antipolar Pbca HfO₂ (100) slab in vacuum (6 cation layers), indexed on a 10.0 × 5.2 × 5.0 Å cell, with 3 H2O taken up on each face per 26 Å² cell / LDA on r²SCAN+rVV10 geometries (remark: not checked against measurements) / energy relative to the bulk monoclinic (P21/c) phase and free H2O at 0 K -252.7 meV per cation / energy of the crystal that it was cut from relative to the bulk monoclinic (P21/c) phase 28.9 meV per cation
substrate-free ZrO₂ film 6 cation layers thick, cut parallel to the (110) plane of the tetragonal P42/nmc crystal, indexed on a 3.6 × 3.6 × 5.2 Å cell, with 3 H2O taken up on each face per 26 Å² cell / HSE06 on r²SCAN+rVV10 geometries (remark: not checked against measurements) / energy relative to the bulk monoclinic (P21/c) phase and free H2O at 0 K -7.5 meV per cation / energy of the crystal that it was cut from relative to the bulk monoclinic (P21/c) phase 95.3 meV per cation
isolated slab with 4 metal-atom layers built from bulk ferroelectric Pca21 Hf₀.₅Zr₀.₅O₂ in the (100) orientation, polar axis c, Hf and Zr in alternate planes, with 2 H2O taken up on each face per 26 Å² cell / r²SCAN+rVV10 (remark: not checked against measurements) / energy relative to the bulk monoclinic (P21/c) phase and free H2O at 0 K 19.4 meV per cation / energy of the crystal that it was cut from relative to the bulk monoclinic (P21/c) phase 38.7 meV per cation